monoclinic O2Zr in P21/c, interstitial O next to a H interstitial defect (O_i–H_i), charge 0, spin 1/2, about C1 symmetry, nucleus: Zr with 8 O at 2.10 to 2.40 Å, 2.21 Å from the atom with the most spin by DD-PBE0 on HSE06 geometries (remark: this charge is never the stable one; the isotropic part is numerically unsure by about 3 MHz; the isotropic part lacks core polarization) → isotropic component of the ⁹¹Zr hyperfine tensor 8.81 MHz